Calculated properties

1. tetragonal Ti2Pd9Ag in P4/mmm, No. 123: r2SCAN meta-GGA lightness (L*) 84, CIE 1976 a* coordinate 2, colour coordinate b* 0.00, CIELAB chroma C* 2
2. monoclinic Ca2Mg3Pt2In in Cm, No. 8: r2SCAN meta-GGA lightness (L*) 80, CIE 1976 a* coordinate 6, colour coordinate b* 8, CIELAB chroma C* 10
3. CaAg4Sb2 in R-3m: r2SCAN meta-GGA lightness (L*) 78, CIE 1976 a* coordinate -1, colour coordinate b* 6, CIELAB chroma C* 6
4. trigonal ZrNbHgC in P-3m1, No. 164: r2SCAN meta-GGA lightness (L*) 76, CIE 1976 a* coordinate 1, colour coordinate b* 3, CIELAB chroma C* 3
5. orthorhombic Hf3RhO in Cmcm, No. 63: r2SCAN meta-GGA lightness (L*) 76, CIE 1976 a* coordinate 1, colour coordinate b* 3, CIELAB chroma C* 3
6. tetragonal Au2AgAl in P4/mmm, No. 123: r2SCAN meta-GGA lightness (L*) 92, CIE 1976 a* coordinate -2, colour coordinate b* 4, CIELAB chroma C* 5
7. tetragonal MnIr3 in I4/mmm, No. 139: r2SCAN meta-GGA lightness (L*) 86, CIE 1976 a* coordinate 0.00, colour coordinate b* 1, CIELAB chroma C* 1
8. tetragonal Rh5Ir4Pt in P4/mmm, No. 123: r2SCAN meta-GGA lightness (L*) 91, CIE 1976 a* coordinate -1, colour coordinate b* 2, CIELAB chroma C* 2
9. orthorhombic LaAuIn2 in Cmcm, No. 63: r2SCAN meta-GGA lightness (L*) 82, CIE 1976 a* coordinate -2, colour coordinate b* 2, CIELAB chroma C* 3
10. orthorhombic Ni3Ge in Pmmn, No. 59: r2SCAN meta-GGA lightness (L*) 80, CIE 1976 a* coordinate 0.00, colour coordinate b* 7, CIELAB chroma C* 7
11. ScIrGa2 in P21/m: r2SCAN meta-GGA lightness (L*) 77, CIE 1976 a* coordinate 6, colour coordinate b* 5, CIELAB chroma C* 8
12. orthorhombic Mg3Au2Ga in Immm, No. 71: r2SCAN meta-GGA lightness (L*) 90, CIE 1976 a* coordinate 0.00, colour coordinate b* 5, CIELAB chroma C* 5
13. tetragonal Ti2MoFe in P4/mmm, No. 123: r2SCAN meta-GGA lightness (L*) 78, CIE 1976 a* coordinate 0.00, colour coordinate b* 1, CIELAB chroma C* 1
14. cubic Hf6AuSn in Pm-3, No. 200: r2SCAN meta-GGA lightness (L*) 84, CIE 1976 a* coordinate 0.00, colour coordinate b* 7, CIELAB chroma C* 7
15. tetragonal Ca2Pt3Ga4Si in P-4m2, No. 115: r2SCAN meta-GGA lightness (L*) 82, CIE 1976 a* coordinate -3, colour coordinate b* 6, CIELAB chroma C* 7
16. tetragonal ordered BaZn2In0.5Ga1.5 in P-4m2, No. 115: r2SCAN meta-GGA lightness (L*) 78, CIE 1976 a* coordinate 1, colour coordinate b* -1, CIELAB chroma C* 2